When a silicon vacancy close to the interface between a SiO2 overlayer and 4H-SiC(1-100) (4-fold C-coordinated site in 4H-SiC, 5.6 Å away from interface 2) is calculated with DFT-r2SCAN (remark: one site in one model; one charge is only metastable; the same calculation in HSE06 missed its lab check), the transition level above valence band of 4H-SiC (-3/-4) is 2.96 eV.
We ran ωB97M-V//ωB97X-D3(BJ) on the gas-phase dissociative ionization e⁻ + SiI(NMe2)3 → SiI(NMe2)2 + NMe2⁺ (rearranged) + 2 e⁻ (remark: not checked against measurements) and found that its thermochemical threshold energy at 0 K is 9.92 eV.
When the reaction Si-Si + HBr → Si-Br + H-Si of one molecule with one Si-Si bond in non-crystalline SiOₓ of composition x = 1.75 (Si40O70 cell) (one bond selected for low TS energy, r = 2.37 Å, CN(attacked Si) = 3 O + 1 Si, CN(leaving Si) = 3 O + 1 Si, angles to the bond at the leaving atom 107°, 110° and 112°) is calculated with r²SCAN+rVV10 (remark: the glass is a bond-switching model), the zero-point correction to the energy of the molecule beside the bond before it reacts (relative to the free gas and the empty glass) is 0.05 eV and the zero-point correction to the reaction energy (from the free gas and the empty glass) is 0.12 eV.
When S on Ru's site at the basal ⟨a⟩ edge dislocation in Ru [P63/mmc] (Burgers vector 1/3⟨11-20⟩, line along ⟨1-100⟩, glide plane (0001), one defect per 9.3 Å of line) is calculated with RPBE on PBEsol geometries (remark: the same calculation in r2SCAN missed its lab check in other metals), the binding energy to the dislocation (positive if they attract) is 2.65 eV.
We ran DFT-r2SCAN on an In atom (bonded to 6 O; to 5 O without the defect; 3.45 Å from the defect) at interstitial H (charge -1; as a hydroxyl; nearest metals Zn at 2.6 Å, In at 2.7 Å, In at 3.0 Å, In at 3.1 Å and In at 3.1 Å) in non-crystalline In–Ga–Zn oxide with [In]:[Ga]:[Zn] = 2:1:1 (remark: such values missed their lab check, which had only other elements; a learned potential made the glass; metals trap two of the electrons, and in HSE06 such forms are almost never as stable as charge +1; includes a lasting rearrangement of the glass) and found that its quadrupole coupling C_Q of ¹¹⁵In is 193 MHz and its field-gradient asymmetry η is 0.85.
When an O atom (bonded to 2 In and 1 Ga at 1.88 to 2.04 Å) in amorphous In-Ga-Zn oxide (In:Ga:Zn = 2:3:1) (defect-free, quenched sample 5) is calculated with LAK on r²SCAN geometries (remark: such values missed their lab check; a learned potential made the glass), the quadrupole coupling C_Q of ¹⁷O is 4.87 MHz.
When a Si substitutional on P (Si(P)) in zinc-blende GaP (charge 0, spin 1/2, about Cs symmetry, nucleus: P with 4 Ga at 2.34 to 2.37 Å, 3.91 Å from the atom with the most spin) is calculated with DD-PBE0 on HSE06 geometries (remark: probably depends on the cell's size; sensitive to the k-mesh), the net spin on the atom (in its Voronoi cell) is 0.025 electrons.
When an O atom (in HOZn; bonded to H and Zn, and to Hf of the surface) of the adsorbed product of the step O-ZnEt* + H2O → O-Zn(OH)* + C2H6 (earlier: ZnEt2 binds at O-H and loses Et as C2H6) on surface-hydroxylated m-HfO2(-111) (2.3 OH_t and 2.3 OH_br per nm²) (adsorption density 0.76 nm⁻²) is calculated with PBEsol ΔSCF on r²SCAN+rVV10 geometries (remark: not checked against measurements; the product may have lower forms), the core-level O 1s binding-energy shift (relative to O bonded to 2 H in gaseous H2O) is -3.04 eV.